{"formula": "[MoO2(C4H5O6)(OH)(H2O)] dissolved in water", "case": "octahedral, singlet, ligand bound by 1 alcohol OH and 1 carboxyl O, protonated at alcohol O, carboxyl O and coordinated alcohol O; ligand, in any protonation state: L-tartrate", "xc": "B3LYP-D4/C-PCM with 12 explicit outer waters", "hydrogen-bond number NHB (donor: outer waters, acceptor: solute)": 5}